First-principles data

## 4H-SiC, gallium on the silicon site (Ga(Si)), 4H structure, h site of the Si sublattice, defect charge -1, 1 × 10^20 defects per cm³, scattering by free carriers omitted, mean over directions
HSE06 (partly with r²SCAN force constants) + T-matrix and Boltzmann transport results
remark: the same calculation in r2SCAN missed its lab check on dopants that give free carriers; the defect's scattering is probably a little low; from a small supercell, whose images affect the defect strongly
lattice thermal conductivity κ_L at 300 K including only the force-constant perturbation of the defect: 403 W/(m·K)

## GaP, germanium on the phosphorus site (Ge(P)), q = -1, without phonon-carrier scattering
r²SCAN + T-matrix and Boltzmann transport results
remark: this method missed its lab check on dopants that give free carriers; the defect's scattering is probably a little low
lattice contribution to the thermal conductivity at 300 K with 1 × 10¹⁷ defects per cm³: 104 W/(m·K)
phonon thermal conductivity at 300 K and a defect density of 1 × 10¹⁸ cm⁻³: 102 W/(m·K)
κ_L at 300 K with 1 × 10¹⁹ defects/cm³: 92.8 W/(m·K)
lattice thermal conductivity at 300 K for a defect concentration of 1 × 10²⁰ cm⁻³: 60.2 W/(m·K)
κ_L at 300 K with 1 × 10²¹ defects/cm³: 28.7 W/(m·K)

## wurtzite AlN (space group P63mc), La on Al's site, neutral, 1e20 defects/cm³
PBEsol (partly with r²SCAN force constants) + T-matrix and Boltzmann transport results
remark: the same calculation in r2SCAN missed its lab check; from a small supercell, whose images affect the defect strongly
lattice thermal conductivity perpendicular to the c axis at 300 K: 97.6 W/(m·K)
κ_ph(300 K) along c: 101 W/(m·K)

## bixbyite In2O3, tungsten on the indium site (W(In)), indium site of C2 point symmetry, charge q = +3, scattering from mobile carriers omitted, [defect] = 1 × 10²⁶ m⁻³
PBEsol (partly with r²SCAN force constants) + T-matrix and Boltzmann transport results
remark: the same calculation in r2SCAN missed its lab check on dopants that give free carriers
LTC at 300 K with the defect modelled solely by its mass difference ΔM: 12.2 W/(m·K)

## GaSb, carbon on the gallium site (C(Ga)), defects of charge +1 at 1 × 10²⁰ cm⁻³, no scattering by free electrons or holes
r²SCAN + T-matrix and Boltzmann transport results
remark: this method missed its lab check on dopants that give free carriers; the defect's scattering is probably a little low
κ_lat at 300 K with boundary scattering (L = 20 nm): 3.63 W/(m·K)
κ_lat at 300 K with boundary scattering (L = 100 nm): 7.74 W/(m·K)
κ_lat at 300 K with boundary scattering (L = 1000 nm): 16.1 W/(m·K)

## zinc-blende GeSi (space group F-43m), Hf on Ge's site, ordered model, neutral, Hf relaxed off the site
HSE06 (partly with r²SCAN force constants) + T-matrix and Boltzmann transport results
remark: the same calculation in r2SCAN missed its lab check; rough, as it's largely extrapolated to long waves; from a small supercell, whose images affect the defect strongly; the real, disordered material conducts heat much less well
κ_L at 300 K with 1 × 10²¹ defects/cm³: 9.91 W/(m·K)

## Si, tantalum at a substitutional site (Ta(Si)), q = +1, Ta relaxed off-site, no electron–phonon scattering
r²SCAN + T-matrix and Boltzmann transport results
remark: this method missed its lab check on dopants that give free carriers
lattice contribution to the thermal conductivity at 300 K with 1 × 10¹⁷ defects per cm³: 163 W/(m·K)
phonon thermal conductivity at 300 K and a defect density of 1 × 10¹⁸ cm⁻³: 150 W/(m·K)
κ_L at 300 K with 1 × 10¹⁹ defects/cm³: 109 W/(m·K)
lattice thermal conductivity at 300 K for a defect concentration of 1 × 10²⁰ cm⁻³: 46.2 W/(m·K)

## cubic C (space group Fd-3m, no. 227), hafnium at a substitutional site (Hf(C)), with 1 × 10²⁰ cm⁻³ of charge-neutral defects
PBEsol (partly with r²SCAN force constants) + T-matrix and Boltzmann transport results
remark: the same calculation in r2SCAN missed its lab check; from a small supercell, whose images affect the defect strongly
LTC at 300 K with the defect modelled solely by its mass difference ΔM: 496 W/(m·K)
lattice thermal conductivity κ_L at 300 K including only the force-constant perturbation of the defect: 743 W/(m·K)

## Ge, zinc at a substitutional site (Zn(Ge)), defects of charge -2 at 1 × 10²⁰ cm⁻³, no scattering by free electrons or holes
PBEsol (partly with r²SCAN force constants) + T-matrix and Boltzmann transport results
remark: the same calculation in r2SCAN missed its lab check on dopants that give free carriers; the host's gap nearly or wholly closes in this functional; sensitive to a small gap between the defect's levels
κ_lat at 300 K with boundary scattering (L = 20 nm): 6.26 W/(m·K)
κ_lat at 300 K with boundary scattering (L = 100 nm): 12.2 W/(m·K)
κ_lat at 300 K with boundary scattering (L = 1000 nm): 21.6 W/(m·K)

## ZnInGaO4 (space group R3m), N on O's site, ordered model, (3 Ga + 1 Zn)-coordinated O site, charge -1, no free-carrier scattering, 1e20 defects/cm³
HSE06 (partly with r²SCAN force constants) + T-matrix and Boltzmann transport results
remark: the same calculation in r2SCAN missed its lab check on dopants that give free carriers; the defect's scattering is probably a little low; the real, disordered material conducts heat much less well
lattice thermal conductivity perpendicular to the c axis at 300 K: 27.2 W/(m·K)
κ_ph(300 K) along c: 18.8 W/(m·K)

## zincblende BP (space group F-43m, no. 216), antimony on the phosphorus site (Sb(P)), uncharged
r²SCAN + T-matrix and Boltzmann transport results
remark: this method missed its lab check
lattice contribution to the thermal conductivity at 300 K with 1 × 10¹⁷ defects per cm³: 466 W/(m·K)
phonon thermal conductivity at 300 K and a defect density of 1 × 10¹⁸ cm⁻³: 426 W/(m·K)
κ_L at 300 K with 1 × 10¹⁹ defects/cm³: 311 W/(m·K)
lattice thermal conductivity at 300 K for a defect concentration of 1 × 10²⁰ cm⁻³: 151 W/(m·K)
κ_L at 300 K with 1 × 10²¹ defects/cm³: 46.8 W/(m·K)

## monoclinic Ga2O3, oxygen vacancies, 4-fold coordinated O site, charge state 0, isotropic average
HSE06 (partly with r²SCAN force constants) + T-matrix and Boltzmann transport results
remark: the same calculation in r2SCAN missed its lab check; a lower structure may have been missed; this charge state may not be the stable one
lattice contribution to the thermal conductivity at 300 K with 1 × 10¹⁷ defects per cm³: 16.2 W/(m·K)
phonon thermal conductivity at 300 K and a defect density of 1 × 10¹⁸ cm⁻³: 16.2 W/(m·K)
κ_L at 300 K with 1 × 10¹⁹ defects/cm³: 15.9 W/(m·K)
lattice thermal conductivity at 300 K for a defect concentration of 1 × 10²⁰ cm⁻³: 13.7 W/(m·K)
κ_L at 300 K with 1 × 10²¹ defects/cm³: 8.17 W/(m·K)

## α-Al2O3, chlorine on the oxygen site (Cl(O)), defects of charge +1 at 1 × 10²⁰ cm⁻³, no scattering by free electrons or holes
HSE06 (partly with r²SCAN force constants) + T-matrix and Boltzmann transport results
remark: the same calculation in r2SCAN missed its lab check on dopants that give free carriers; the defect's scattering is probably a little low
lattice thermal conductivity perpendicular to the c axis at 300 K: 31.8 W/(m·K)
κ_ph(300 K) along c: 33.2 W/(m·K)

## monoclinic HfO2, phosphorus on the hafnium site (P(Hf)), charge +1, P relaxed off the site, no free-carrier scattering, 1e20 defects/cm³, axes a < b < c
HSE06 (partly with r²SCAN force constants) + T-matrix and Boltzmann transport results
remark: the same calculation in r2SCAN missed its lab check on dopants that give free carriers; the defect's scattering is probably a little low; the host's anharmonic force constants fit less well than usual
lattice thermal conductivity along the a axis at 300 K: 8.91 W/(m·K)
lattice thermal conductivity along the b axis at 300 K: 9.30 W/(m·K)
phonon thermal conductivity normal to the (001) plane at 300 K: 7.89 W/(m·K)

## InP, phosphorus vacancies, q = +1, without phonon-carrier scattering
PBEsol (partly with r²SCAN force constants) + T-matrix and Boltzmann transport results
remark: the same calculation in r2SCAN missed its lab check on dopants that give free carriers; the defect's scattering is probably a little low; rough, as it's largely extrapolated to long waves; a lower structure may have been missed; this charge state may not be the stable one; rough, as an atom is too loosely held to be harmonic
κ_L at 300 K with 1 × 10²¹ defects/cm³: 3.65 W/(m·K)

## cubic BAs (space group F-43m, no. 216), phosphorus on the boron site (P(B)), defects of charge +2 at 1 × 10²⁰ cm⁻³, no scattering by free electrons or holes
r²SCAN + T-matrix and Boltzmann transport results
remark: this method missed its lab check on dopants that give free carriers
LTC at 300 K with the defect modelled solely by its mass difference ΔM: 751 W/(m·K)
lattice thermal conductivity κ_L at 300 K including only the force-constant perturbation of the defect: 318 W/(m·K)

## MgO, boron on the magnesium site (B(Mg)), 1E20 defects/cm3 of charge +1, B relaxes away from the ideal site, phonon scattering by carriers not included
PBEsol (partly with r²SCAN force constants) + T-matrix and Boltzmann transport results
remark: the same calculation in r2SCAN missed its lab check on dopants that give free carriers; the defect's scattering is probably a little low
κ_lat at 300 K with boundary scattering (L = 20 nm): 15.7 W/(m·K)
κ_lat at 300 K with boundary scattering (L = 100 nm): 24.1 W/(m·K)
κ_lat at 300 K with boundary scattering (L = 1000 nm): 32.4 W/(m·K)

## BN (space group F-43m), Mo on B's site, charge +1, 2 unpaired electrons, no free-carrier scattering, 1e20 defects/cm³
PBEsol (partly with r²SCAN force constants) + T-matrix and Boltzmann transport results
remark: the same calculation in r2SCAN missed its lab check on dopants that give free carriers; leaves out scattering by the defect's spin or reorientation; from a small supercell, whose images affect the defect strongly
LTC at 300 K with the defect modelled solely by its mass difference ΔM: 346 W/(m·K)

## wurtzite GaN (space group P63mc), K on Ga's site, charge -2, no free-carrier scattering, 1e20 defects/cm³, averaged over directions
PBEsol (partly with r²SCAN force constants) + T-matrix and Boltzmann transport results
remark: the same calculation in r2SCAN missed its lab check on dopants that give free carriers
LTC at 300 K with the defect modelled solely by its mass difference ΔM: 179 W/(m·K)

## wurtzite BeO (space group P63mc, no. 186), lithium on the beryllium site (Li(Be)), defects of charge -1 at 1 × 10²⁰ cm⁻³, no scattering by free electrons or holes
HSE06 (partly with r²SCAN force constants) + T-matrix and Boltzmann transport results
remark: the same calculation in r2SCAN missed its lab check on dopants that give free carriers; the defect's scattering is probably a little low
lattice thermal conductivity perpendicular to the c axis at 300 K: 248 W/(m·K)
κ_ph(300 K) along c: 253 W/(m·K)

## GaAs, iodine on the arsenic site (I(As)), q = +2, without phonon-carrier scattering
r²SCAN + T-matrix and Boltzmann transport results
remark: this method missed its lab check on dopants that give free carriers; the defect's scattering is probably a little low
lattice contribution to the thermal conductivity at 300 K with 1 × 10¹⁷ defects per cm³: 42.5 W/(m·K)
phonon thermal conductivity at 300 K and a defect density of 1 × 10¹⁸ cm⁻³: 42.0 W/(m·K)
κ_L at 300 K with 1 × 10¹⁹ defects/cm³: 37.8 W/(m·K)
lattice thermal conductivity at 300 K for a defect concentration of 1 × 10²⁰ cm⁻³: 23.3 W/(m·K)
κ_L at 300 K with 1 × 10²¹ defects/cm³: 9.37 W/(m·K)

## β-Si3N4, iron on the silicon site (Fe(Si)), defect charge -2, spin moment 4 μ_B, concentration 1·10²⁰ cm⁻³, neglecting scattering by free electrons and holes
HSE06 (partly with r²SCAN force constants) + T-matrix and Boltzmann transport results
remark: the same calculation in r2SCAN missed its lab check on dopants that give free carriers; the defect's scattering is probably a little low; leaves out scattering by the defect's spin or reorientation; may not be converged in the phonon mesh; this method makes the pure crystal's conductivity far too high
lattice thermal conductivity perpendicular to the c axis at 300 K: 57.5 W/(m·K)
κ_ph(300 K) along c: 99.4 W/(m·K)

## InAs, nitrogen on the arsenic site (N(As)), with 1 × 10²⁰ cm⁻³ of charge-neutral defects
HSE06 (partly with r²SCAN force constants) + T-matrix and Boltzmann transport results
remark: the same calculation in r2SCAN missed its lab check
LTC at 300 K with the defect modelled solely by its mass difference ΔM: 24.4 W/(m·K)
lattice thermal conductivity κ_L at 300 K including only the force-constant perturbation of the defect: 22.1 W/(m·K)

## AlAs, oxygen on the arsenic site (O(As)), 1E20 defects/cm3 of charge +1, O relaxes away from the ideal site, phonon scattering by carriers not included
HSE06 (partly with r²SCAN force constants) + T-matrix and Boltzmann transport results
remark: the same calculation in r2SCAN missed its lab check on dopants that give free carriers; the defect's scattering is probably a little low
lattice thermal conductivity κ_L at 300 K including only the force-constant perturbation of the defect: 32.3 W/(m·K)

## ZnO, phosphorus on the oxygen site (P(O)), direction-averaged, defect charge -1, carrier-phonon scattering not included
HSE06 (partly with r²SCAN force constants) + T-matrix and Boltzmann transport results
remark: the same calculation in r2SCAN missed its lab check on dopants that give free carriers; the defect's scattering is probably a little low; the change in the bonds probably reaches beyond the atoms calculated
lattice contribution to the thermal conductivity at 300 K with 1 × 10¹⁷ defects per cm³: 54.1 W/(m·K)
phonon thermal conductivity at 300 K and a defect density of 1 × 10¹⁸ cm⁻³: 53.8 W/(m·K)
κ_L at 300 K with 1 × 10¹⁹ defects/cm³: 50.9 W/(m·K)
lattice thermal conductivity at 300 K for a defect concentration of 1 × 10²⁰ cm⁻³: 37.5 W/(m·K)
κ_L at 300 K with 1 × 10²¹ defects/cm³: 17.8 W/(m·K)

## rutile SnO2 (space group P42/mnm, no. 136), calcium on the tin site (Ca(Sn)), q = -2, defect density 1×10²⁰ cm⁻³, without phonon-carrier scattering, orientational average
r²SCAN + T-matrix and Boltzmann transport results
remark: this method missed its lab check on dopants that give free carriers; the defect's scattering is probably a little low
lattice thermal conductivity κ_L at 300 K including only the force-constant perturbation of the defect: 36.1 W/(m·K)